First-principles data

| compound | space group | system | functional | remark | result |
|---|---|---|---|---|---|
| orthorhombic MnRu3 | No. 59 | +2.4% biaxial strain in the (001) plane, other dimensions held | PET-OMat-S (machine-learned potential) | - | strain-induced change in total energy 24.05 meV per atom; average in-plane normal stress (+ tensile, − compressive) 11.42 GPa |
| tetragonal TiRh4Zn2Ge | No. 123 | +2% biaxial strain in the (001) plane | DFT-PBEsol | doubtful | strain-induced change in total energy 7.015 meV per atom |
| B20 nickel monosilicide | No. 198 | +1.5% shear strain between [001] and [110] | PET-OMat-S (machine-learned potential) | - | strain-induced change in total energy 0.402 meV per atom; shear stress σs 0.757 GPa |
| monoclinic barium orthosilicate | No. 11 | -2.4% biaxial strain in the (100) plane | DFT-PBEsol | - | strain-induced change in total energy 5.965 meV per atom; average in-plane normal stress (+ tensile, − compressive) -2.192 GPa |
| rhombohedral HgGa4As4S | No. 160 | +1.2% biaxial strain in the (10-10) plane | PET-OMat-S (machine-learned potential) | - | strain-induced change in total energy 2.570 meV per atom; average in-plane normal stress (+ tensile, − compressive) 1.387 GPa |
| Ta5Nb | P-3m1 | -1.5% uniaxial strain along [0001] | SevenNet-l3i5 (machine-learned potential) | - | strain-induced change in total energy 0.423 meV per atom; uniaxial tensile stress (negative in compression) -0.498 GPa |
| tetragonal ordered Hg0.8Zn0.2Se0.2Te0.8 | No. 119 | +1% biaxial strain in the (001) plane | DFT-PBEsol | - | strain-induced change in total energy 0.833 meV per atom; average in-plane normal stress (+ tensile, − compressive) 0.424 GPa |
| rhombohedral ordered Mg0.25Hg0.75S | No. 160 | +4.5% biaxial strain in the (11-20) plane | DFT-PBEsol | - | strain-induced change in total energy 26.21 meV per atom; average in-plane normal stress (+ tensile, − compressive) 3.807 GPa |